{"compound": "Si2N2O", "space_group": "Cmc21", "system": "-0.8% biaxial strain in the (100) plane", "method": "r2SCAN+D3(BJ)-ATM", "calculated band gap [eV]": 5.78}
{"compound": "hexagonal iridium monoboride (IrB)", "space_group": "P63/mmc, #194", "method": "PET-OMat-S (machine-learned potential)", "remark": "without LO-TO splitting", "highest Γ-point phonon frequency [cm⁻¹]": 594}
{"compound": "monoclinic BiLi2Te4Y", "space_group": "P2/m, #10", "method": "HSE", "lowest q = 0 optical phonon frequency ν_opt (minus sign if imaginary) [cm⁻¹]": 30.78}
{"compound": "tetragonal CuFeNNi2", "space_group": "P4/mmm, #123", "method": "r²SCAN", "V/N [Å³/atom]": 10.5}
{"compound": "orthorhombic Cu2S3Si", "space_group": "Cmc21, #36", "system": "-2% (001) biaxial strain", "method": "SevenNet-l3i5 (machine-learned potential)", "remark": "without LO-TO splitting", "highest Γ-point phonon frequency [cm⁻¹]": 535}
{"compound": "hexagonal Ru2Si", "space_group": "P-62m, #189", "system": "lattice fixed to that of Pd2Si", "method": "HSE", "net magnetization [μB per atom]": 0.31}
{"compound": "hexagonal Mg4O9Ta2", "space_group": "P63/m, #176", "method": "r²SCAN", "remark": "doubtful", "mh* (harmonic average over directions) [m_0]": 2.355}
{"compound": "tetragonal In2SSn", "space_group": "I-42d, #122", "system": "-1.5% (001) biaxial strain", "method": "PET-OMat-S (machine-learned potential)", "V/N [Å³/atom]": 31.9}
{"compound": "tetragonal ordered Li0.5K1.5S", "space_group": "P-4m2, #115", "method": "GGA-PBEsol", "mh* (harmonic average over directions) [m_0]": 2.934}
{"compound": "tetragonal cadmium diarsenide (CdAs2)", "space_group": "I4122, #98", "system": "-0.8% uniaxial strain parallel to [001]", "method": "r²SCAN", "remark": "without LO-TO splitting", "highest Γ-point phonon frequency [cm⁻¹]": 256}
{"compound": "trigonal ordered Sn0.125Si0.375Ge0.5", "space_group": "P3m1, #156", "method": "r²SCAN", "formation energy from the elements [eV per atom]": 0.08}
{"compound": "orthorhombic ordered Hg0.25Mg0.75Te", "space_group": "Amm2, #38", "system": "-2% uniaxial strain parallel to [001]", "method": "CAM-B3LYP", "calculated lowest direct bandgap [eV]": 4.183}